r2SCAN+rVV10 gives a (100)-oriented surface of CdBe4Te5 in I-4m2 (terminated by CdBe4Te5 over CdBe4Te5) an offset of occupied surface levels above the VB edge of 0.14 eV, a depth of empty surface states below the conduction band minimum of 0.34 eV and a mean in-plane tensile surface stress of 0.4 N/m.
r²SCAN predicts that a (110)-oriented surface of calcium molybdenum oxide in C2/m (terminated by O over O and Ca) has an offset of occupied surface levels above the VB edge of 0.15 eV and a mean in-plane tensile surface stress of 0.6 N/m.
r²SCAN gives the (100) surface of TiO(SO4) in Pnma (ending in O over S) an offset of occupied surface levels above the VB edge of 0.22 eV and a mean in-plane tensile surface stress of 0.7 N/m.
r2SCAN+rVV10 gives a (12-1)-oriented surface of barium bromosilicate in C2/c (terminated by Si over BaOBr2) an offset of occupied surface levels above the VB edge of 0.59 eV, a depth of empty surface states below the conduction band minimum of 0.75 eV and a mean in-plane tensile surface stress of 0.1 N/m.
r²SCAN predicts that the (100) surface of Ba6Fe8S15 in I4/m (ending in S over half a plane of Ba, 2 S and 2 Fe) has an offset of occupied surface levels above the VB edge of 0.12 eV and a mean in-plane tensile surface stress of 0.8 N/m.
r²SCAN predicts that a (001)-oriented surface of lanarkite (dilead oxide sulfate) (terminated by O over S) has an offset of occupied surface levels above the VB edge of 0.17 eV and a mean in-plane tensile surface stress of 0.4 N/m.
r²SCAN predicts that a (10-1)-oriented surface of monoclinic calcium pyroniobate (terminated by O over O and Ca) has an offset of occupied surface levels above the VB edge of 0.25 eV and a mean in-plane tensile surface stress of 0.0 N/m.
r²SCAN gives the (10-10) surface of YCo(CN)6 in P63/mmc (ending in 2 N over Y) an offset of occupied surface levels above the VB edge of 0.52 eV, a depth of empty surface states below the conduction band minimum of 0.90 eV and a mean in-plane tensile surface stress of 0.0 N/m.
r2SCAN+U predicts that the (10-10) surface of Na6MnO4 in P63mc (ending in Na over 2 Na) has an offset of occupied surface levels above the VB edge of 0.25 eV, a depth of empty surface states below the conduction band minimum of 0.47 eV and a mean in-plane tensile surface stress of 0.1 N/m.
r²SCAN gives a (110)-oriented surface of chalcopyrite Ga0.5Al0.5N (terminated by GaAlN2 over GaAlN2) an offset of occupied surface levels above the VB edge of 0.32 eV, a depth of empty surface states below the conduction band minimum of 0.36 eV and a mean in-plane tensile surface stress of -0.8 N/m.
r2SCAN+rVV10 predicts that a (11-1)-oriented surface of K4Ge(P2S6)2 in C2/c (terminated by S over a half-occupied layer of K, S, S and K) has an offset of occupied surface levels above the VB edge of 0.19 eV and a mean in-plane tensile surface stress of 0.0 N/m.
r²SCAN gives a (10-10)-oriented surface of 4H-aluminium nitride in P63mc (terminated by AlN over Al2N2) an offset of occupied surface levels above the VB edge of 1.21 eV, a depth of empty surface states below the conduction band minimum of 1.82 eV and a mean in-plane tensile surface stress of -0.8 N/m.
r2SCAN+U predicts that a (101)-oriented surface of CrMoO4F in P4/nmm (terminated by a half-occupied layer of O over a half-occupied layer of F, a half-occupied layer of O and Mo) has an offset of occupied surface levels above the VB edge of 0.53 eV, a depth of empty surface states below the conduction band minimum of 0.43 eV and a mean in-plane tensile surface stress of 0.5 N/m.
r²SCAN gives a (11-2)-oriented surface of α-trizinc diphosphate (terminated by Zn over ZnO2) an offset of occupied surface levels above the VB edge of 0.47 eV and a mean in-plane tensile surface stress of -0.2 N/m.
r²SCAN predicts that a (11-20)-oriented surface of BaSrCaMgSi2O8 in P3m1 (terminated by 2 O over BaSrCaMgSi2O4) has an offset of occupied surface levels above the VB edge of 0.43 eV, a depth of empty surface states below the conduction band minimum of 1.15 eV and a mean in-plane tensile surface stress of 0.2 N/m.
r²SCAN predicts that the (110) surface of MgVN2 in P2/c (ending in N over Mg) has an offset of occupied surface levels above the VB edge of 0.16 eV and a mean in-plane tensile surface stress of 0.0 N/m.
r2SCAN+rVV10 gives a (001)-oriented surface of C8H12MgN2O8 in P21/c (terminated by a half-occupied layer of O over H, 2 H, O, C, CHO, CH2N, MgC2O2, CH2N, CHO, C, O, 2 H, H, 2 O and H) an offset of occupied surface levels above the VB edge of 0.63 eV and a mean in-plane tensile surface stress of 0.2 N/m.
r²SCAN gives a (100)-oriented surface of Sc4O4S3 in Amm2 (terminated by a half-occupied layer of ScO over S) an offset of occupied surface levels above the VB edge of 0.14 eV, a depth of empty surface states below the conduction band minimum of 0.38 eV and a mean in-plane tensile surface stress of -0.2 N/m.
r²SCAN predicts that a (010)-oriented surface of AlVMoO7 in Pnma (terminated by 2 O over AlVMoO3) has an offset of occupied surface levels above the VB edge of 0.41 eV and a mean in-plane tensile surface stress of 1.4 N/m.
r2SCAN+U gives a (01-12)-oriented surface of 12R-Cs2NaCrF6 (terminated by Cs over F) an offset of occupied surface levels above the VB edge of 0.13 eV and a mean in-plane tensile surface stress of 0.3 N/m.
r2SCAN+U gives a (100)-oriented surface of nickel(II) niobate in Pbcn (terminated by O over Nb) an offset of occupied surface levels above the VB edge of 0.80 eV and a mean in-plane tensile surface stress of -0.5 N/m.
r²SCAN gives a (100)-oriented surface of Ca4Al2Si2O11 in C2 (terminated by a half-occupied layer of O over Ca) an offset of occupied surface levels above the VB edge of 0.62 eV, a depth of empty surface states below the conduction band minimum of 0.29 eV and a mean in-plane tensile surface stress of 0.4 N/m.
r2SCAN+rVV10 predicts that a (10-1)-oriented surface of CaY2Te2Se2 in P2/m (terminated by a half-occupied layer of YSe2 over Te) has an offset of occupied surface levels above the VB edge of 0.49 eV and a mean in-plane tensile surface stress of 0.7 N/m.
r2SCAN+rVV10 predicts that a (102)-oriented surface of KPdPS4 in P42/mnm (terminated by a half-occupied layer of P over S) has an offset of occupied surface levels above the VB edge of 0.80 eV, a depth of empty surface states below the conduction band minimum of 0.67 eV and a mean in-plane tensile surface stress of 0.3 N/m.